Simulation summary

We ran HSE06 ΔSCF on r2SCAN geometries on the Te–vacancy complex (TeAs–VAs) in CuAu-I ordered In$_{0.5}$Ga$_{0.5}$As (In and Ga in alternate (001) planes (the real alloy is mostly random), charge +2, atom: As with 2 Ga at 2.41 to 2.49 Å and 2 In at 2.64 to 2.67 Å, 4.0 Å from the defect) (remark: such values missed their lab check; one k-point can split like atoms by about 0.3 eV) and found that its ΔE$_B$(As 3d) relative to the perfect crystal is 0.56 eV.